Compound & Case & Functional & Remark & Result \\
\hline
β-Si$_3$N$_4$(0001) functionalized with Si-H (6.0 nm⁻²) and NH (6.0 nm⁻²) & reaction Si-H* + RuCp2 → Si-Ru(C5H5)* + CpH (RuCp2 = bis(cyclopentadienyl)ruthenium), lateral cell area 1.50 nm², under 10 Pa of gas & transition-state theory on rev-vdW-DF2//r2SCAN+rVV10 & this method missed its lab check on sticking probabilities; a lower path may exist & Arrhenius activation energy of the reaction from the adsorbed state (250 °C) 2.43 eV; log10 of the rate constant of the reaction from the adsorbed state in s⁻¹ (250 °C) -10.8; log10 of the reverse rate constant in s⁻¹ (250 °C) 8.6; log10 of the reaction probability per collision (250 °C) -23.3 \\
bare TiN(100) surface & inhibitor layer of pinacolborane (bound by HBpin → HBpin*), in-plane cell area 1.78 nm² & rev-vdW-DF2//r2SCAN+rVV10 & r2SCAN+rVV10 missed its lab check on layers' densities and losses; its electronic state is in doubt & reaction energy per added molecule (from 0 to 0.6 per nm²) -1.41 eV \\
clean (0001) surface of ruthenium & bis(ethylcyclopentadienyl)ruthenium adsorbed on a full inhibitor layer of CF3C2H4SH (bound by CF3C2H4SH → C3H4SF3* + ½ H2; 5.7 per nm²), less one molecule per cell,, in-plane cell area 1.57 nm² & r2SCAN+rVV10 & the reference layer relaxed to a lower form & shortest distance from the molecule's C to an inhibitor's H 2.45 Å; height of the precursor's Ru above the undisturbed layer's top heavy atom 2.3 Å; net Bader charge of the adsorbed molecule 0.07 e \\
wurtzite CoO(0001) with 5.7 bridging OH per nm² (a model of cobalt's native oxide) & tricarbonyl(trimethylenemethane)ruthenium adsorbed on a full inhibitor layer of (dimethylamino)trimethylsilane (bound by SiMe3(NMe2) + H* → SiC3H9* + C2H7N; 2.8 per nm²), less one molecule per cell,, 1.40 nm² cell, gas at 10 Pa & transition-state theory on HSE06-D3(BJ)//r2SCAN+rVV10 & not checked against measurements; with estimated vibrations & log10 of the equilibrium fractional coverage by the intact molecule, ignoring reactions (250 °C) -6.3 \\
hydroxylated monoclinic ZrO2(-111), with 4.5 bridging OH per nm², carrying the product of O-H* + RuCpEt(CO)2 → O-RuEt(CO)2* + CpH & reaction RuEt(CO)2* + H2 → RuH(CO)2* + C2H6, lateral cell area 1.33 nm², under 10 Pa of gas & transition-state theory on ωB97M-V//r2SCAN+rVV10 & not checked against measurements; a higher saddle may lie on the way; the reference surface relaxed to a lower form & Arrhenius activation energy of the reaction from the adsorbed state (250 °C) 0.53 eV; log10 of the rate constant of the reaction from the adsorbed state in s⁻¹ (250 °C) 4.5; log10 of the reverse rate constant in s⁻¹ (250 °C) -1.2; log10 of the reaction probability per collision (250 °C) -8.0 \\
Si$_{0.5}$Ge$_{0.5}$(100)-(2×1):H (1 H per dimer atom) & reaction Si-H* + MoO2Cl2 → Si-Cl* + MoHO2Cl, lateral cell area 1.22 nm², under 10 Pa of gas & transition-state theory on HSE06-D3(BJ)//r2SCAN+rVV10 & r2SCAN+rVV10 missed its lab check on sticking probabilities; one random arrangement of the alloy; with estimated vibrations & log10 of the rate constant of the reaction from the adsorbed state in s⁻¹ (250 °C) 3.6 \\
bare W(110) & reaction [C4H9S]* + AlCl3 → Cl* + [C4H9S]AlCl2* at a full inhibitor layer of butanethiol (bound by BuSH → C4H9S* + ½ H2; 6.1 per nm²), less one molecule per cell,, 1.48 nm² cell & r2SCAN+rVV10 & not checked against measurements; other bonds change too; the reference layer relaxed to a lower form & reaction energy (from the separated reactants to the adsorbed products) -1.57 eV; reaction energy (from the separated reactants to the separated products) 1.45 eV \\
methylated amorphous SiO$_2$ as a model for SiOCH, with 2.8 Si–CH$_3$ nm⁻² and 1.4 OH nm⁻² & reaction O-H* + Si(OH)(OtBu)3 → O-Si(OH)(OtBu)2* + tBuOH (Si(OH)(OtBu)3 = tris(tert-butoxy)(hydroxy)silane) at a full inhibitor layer of (dimethylamino)trimethylsilane (bound by SiMe3(NMe2) + H* → SiC3H9* + C2H7N; 0.7 per nm²), lateral cell area 1.45 nm², under 10 Pa of gas & transition-state theory on optB88-vdW//r2SCAN+rVV10 & not checked against measurements; one patch of a glass that a learned potential made; the slab may have a lower form; with estimated vibrations & log10 of the net rate per site in s⁻¹, ignoring competing reactions (150 °C) -13.6; log10 of the net rate per site in s⁻¹, ignoring competing reactions (250 °C) -11.8; log10 of the net rate per site in s⁻¹, ignoring competing reactions (350 °C) -10.6 \\
bare TaN(100), cubic phase, distorted & MoO2Cl2 adsorbed on a full inhibitor layer of bis(dimethylamino)dimethylsilane (bound by SiMe2(NMe2)2 → SiC4H12N* + C2H6N*; 1.3 per nm²), lateral cell area 1.54 nm², under 10 Pa of gas & transition-state theory on rev-vdW-DF2//r2SCAN+rVV10 & not checked against measurements; its electronic state is in doubt; the ideal slab's distortion is peculiar to this cell; with estimated vibrations & log10 of the equilibrium fractional coverage by the intact molecule, ignoring reactions (400 °C) 0.0 \\
clean (111) surface of copper & reaction Ta(NMe2)5 → Ta(NMe2)4* + NMe2* (Ta(NMe2)5 = pentakis(dimethylamido)tantalum) at a full inhibitor layer of aniline (bound by aniline → C6H6N* + ½ H2; 5.4 per nm²), lateral cell area 1.48 nm², under 10 Pa of gas & transition-state theory on optB88-vdW//r2SCAN+rVV10 & not checked against measurements; a higher saddle may lie on the way; a product has no bond to the surface, and might desorb; a surface atom is drawn up, over an unknown barrier; an unconfirmed saddle; with estimated vibrations & log10 of the reverse rate constant in s⁻¹ (250 °C) 10.1 \\
amorphous HfO2 with 6.7 OH per nm² & reaction O-H* + MoO2Cl2 → O-MoO2Cl* + HCl at a full inhibitor layer of bis(dimethylamino)dimethylsilane (bound by SiMe2(NMe2)2 + H* → SiC4H12N* + C2H7N; 1.7 per nm²), less one molecule per cell,, 1.19 nm² cell & r2SCAN+rVV10 & not checked against measurements; one patch of a glass that a learned potential made & reaction energy (from the separated reactants to the adsorbed products) -1.08 eV; reaction energy (from the separated reactants to the separated products) -0.55 eV \\
amorphous Al$_2$O$_3$ with 7.2 OH/nm² & reaction MoCl5 → MoCl4* + Cl* at a full inhibitor layer of FC6H4NH2 (bound by FC6H4NH2 + OH* → C6H5NF* + H2O; 3.6 per nm²), less one molecule per cell,, lateral cell area 1.11 nm², under 10 Pa of gas & transition-state theory on optB88-vdW//r2SCAN+rVV10 & not checked against measurements; an unconfirmed saddle; in the adsorbed product the ligand only bridges to the surface; one patch of a glass that a learned potential made; the product can fall back, so it assumes a further step that takes 1 s; the slab has a lower form; with estimated vibrations & log10 of the net rate per site in s⁻¹, ignoring competing reactions (250 °C) -2.0; log10 of the net rate per site in s⁻¹, ignoring competing reactions (400 °C) -4.7; log10 of the net rate per site in s⁻¹, ignoring competing reactions (550 °C) -6.3 \\
(NH$_2$ + H)/Si(100)-(2×1) (1 NH$_2$ and 1 H per dimer, all NH$_2$ on the same side of the row) & reaction MoOCl4 → MoCl4* + O*, lateral cell area 1.18 nm², under 10 Pa of gas & transition-state theory on r2SCAN+rVV10 & this method missed its lab check on sticking probabilities; with estimated vibrations & log10 of the reverse rate constant in s⁻¹ (250 °C) -11.9; log10 of the reaction probability per collision (250 °C) 0.0 \\
clean (110) surface of molybdenum & reaction [O]* + MoF6 → F* + [O]MoF5* at a full inhibitor layer of acetic acid (bound by AcOH → C2H3O* + O* + ½ H2; 3.9 per nm²), in-plane cell area 1.54 nm² & optB88-vdW//r2SCAN+rVV10 & not checked against measurements; other bonds change too & reaction energy (from the separated reactants to the adsorbed products) -1.78 eV \\
AlN(0001), with NH2 on three in four of the top Al atoms and NH3 on the rest, carrying the product of N-H* + RuCp2 → N-Ru(C5H5)* + CpH & reaction Ru(C5H5)* + H2 → RuH* + CpH, lateral cell area 1.00 nm², under 10 Pa of gas & transition-state theory on rev-vdW-DF2//r2SCAN+rVV10 & not checked against measurements; a structure isn't fully relaxed; the polar slab has an unscreened field; the reference surface relaxed to a lower form & Arrhenius activation energy of desorption of the gaseous product (250 °C) 2.19 eV; log10 of the rate constant of desorption of the gaseous product in s⁻¹ (250 °C) -3.1 \\